Simulation summary

Al2InScSe6 (space group R3) by DFT (PBEsol) → formation enthalpy -0.91 eV/atom
FeRu (space group Pm-3m), ε_biax = +1% in the (001) plane by DFT (PBEsol) → total magnetic moment per atom 0.00 μ_B/atom
Nb3VC2N2 (space group P3m1) by DFT (PBE) (remark: doubtful: it includes the strain energy of another functional's geometry) → formation enthalpy -0.66 eV/atom
Mg2STe3Zn2 (space group Pm), ε_biax = +1.6% in the (001) plane, all other strains zero by PBE+D3(BJ) → directionally averaged hole effective mass (harmonic mean) 0.286 m0
MgNiO2 (space group C2/m) by r2SCAN+rVV10 (remark: doubtful: it includes the strain energy of another functional's geometry) → formation enthalpy -2.09 eV/atom
AlBNP (space group P-6m2) by PBE+D3(BJ) → formation enthalpy -0.45 eV/atom
PdPtSi2 (space group P21/m) by PET-OMat-S (machine-learned potential) → formation enthalpy -0.61 eV/atom
SrBaF4 (space group P4/mmm) by DFT (LDA) (remark: doubtful) → directionally averaged hole effective mass (harmonic mean) 2.763 m0
caesium (Cs) (space group Im-3m), ε_biax = +3% in the (111) plane by DFT (PBEsol) → a-axis length 6.077 Å, density 1.971 g/cm³, average nearest-neighbor distance ⟨d_NN⟩ 5.068 Å, d_min(Cs–first shell) 5.068 Å, distance from Cs to its farthest first-shell neighbor 5.326 Å, lattice strain perpendicular to the (111) planes -2.560 %; vs experiment: unstrained Cs (Im-3m): density = 1.9 g/cm³; unstrained Cs (bcc, Im-3m): a = 6.06 Å
rock-salt PbTe (space group Fm-3m) by DFT (PBE) → formation enthalpy -0.40 eV/atom; vs experiment: formation enthalpy = -68 kJ/mol (cubic)
α-cristobalite silicon(IV) oxide (space group P41212), at 1.5 GPa by PBE+D3(BJ)-ATM → directionally averaged hole effective mass (harmonic mean) 2.090 m0
B2 AlPt (space group Pm-3m) by DFT (r2SCAN) → V/N 14.4 Å³/atom